Computed values

compound & system & method & remark & In 3d5/2 CLS relative to the substrate component [eV] & initial-state component of the In 3d5/2 binding energy shift with respect to the substrate line [eV] & screening component of the substrate-referenced indium 3d5/2 binding-energy shift [eV] \\
\hline
InGaZnO$_4$ (amorphous, bare surface) & surface In atom (bonded to 4 O, and to O of the adsorbate; 1.1 Å below the adsorbate-free surface's top heavy atom) beside reacted HCOOH (split into CHO2 (on In and Zn) and H (on O)), adsorbed at a surface density of 0.86 × 10¹⁴ per cm² & r²SCAN ΔSCF on r²SCAN+rVV10 geometries & its lab check passed, but had no case like this; one small patch, and a learned potential made the glass; other products may be lower & 0.46 & 0.21 & 0.25 \\